Simulation summary

Crystal, Symmetry, System, Method, Remark, Formation energy from the elements [eV/atom]
Hg6SeTe5, Cm, -, DFT (LDA), doubtful: it includes the strain energy of another functional's geometry, -0.14
monoclinic Al3GaO6, No. 8, -, LAK, doubtful: it includes the strain energy of another functional's geometry, -3.04
InGaSc2Al4O12, P-1, -, DFT-r2SCAN, -, -2.89
monoclinic BiSb3Te6, No. 6, "2D slab, 1 monolayer", PBE+D3(BJ), -, -0.06
Lu2Y2N3F3, Pm, -, DFT-PBE, -, -2.54
PdNb2Se3S3, -, 2D slab, DFT-PBEsol, -, -0.81
Sn2Pt2Se3S5, -, 2D slab, DFT-PBE, -, -0.38
trigonal ScInN2, No. 156, -, DFT-r2SCAN, doubtful: it includes the strain energy of another functional's geometry, -1.02
Nb3Cr3Ga2, R32, -, vdW-DF, doubtful: it includes the strain energy of another functional's geometry, 0.09
monoclinic TiW3Ge8, No. 6, -, PBE+rVV10L, doubtful: it includes the strain energy of another functional's geometry, -0.08
monoclinic Bi2BrI5, No. 8, "2D slab, 1 monolayer", LDA+SOC, doubtful: it includes the strain energy of another functional's geometry, -0.74
orthorhombic BaTe2O6, No. 63, -, PBEsol+D3, doubtful: it includes the strain energy of another functional's geometry, -1.70
orthorhombic Ba2CdAs2, No. 36, -, DFT-r2SCAN, doubtful: it includes the strain energy of another functional's geometry, -1.16
trigonal CdGeI6, No. 149, "2D slab, 1 monolayer", PBE+D3, doubtful: it includes the strain energy of another functional's geometry, -0.47
orthorhombic W2MoSi6, No. 21, -, AM05, doubtful: it includes the strain energy of another functional's geometry, -0.51
monoclinic HfZrSi2, No. 11, -, SevenNet-0 (machine-learned potential), -, -0.89
orthorhombic Pd3Au2Ag, No. 38, -, PET-OMat-S (machine-learned potential), -, -0.07
rhombohedral Sc3AlN4, No. 166, -, DFT-r2SCAN, -, -1.95
InGaS2, R3m, -, PET-OMAD-S+D3(BJ) (machine-learned potential), -, -0.63
tetragonal LaRu2P2, No. 139, -, DFT-PBE, doubtful: it includes the strain energy of another functional's geometry, -1.00
Sr2ZnWO6, P21/c, -, DFT (LDA), -, -2.85
monoclinic Cr5Te8, No. 12, -, DFT-PBE, doubtful: it includes the strain energy of another functional's geometry, -0.20
A15 Ta3Sn, -, -, WC, doubtful: it includes the strain energy of another functional's geometry, -0.07
As4S2OSe3, -, 2D slab, MACE-MPA-0 (machine-learned potential), -, -0.19